DFT results

We ran r2SCAN+rVV10 on triclinic CuSi₈As₈S₇ (P1) and found that its ρ_calc is 3.48 g cm⁻³, its decomposition energy (negative if stable) is 152 meV atom⁻¹, its cohesive energy Ec is 3.93 eV per atom and its total DOS at the Fermi energy is 0.09 per eV per atom. We ran r2SCAN0 on Sr8CeZr7O24 (P-1) and found that its ρ_calc is 5.56 g cm⁻³ and its decomposition energy (negative if stable) is 12 meV atom⁻¹.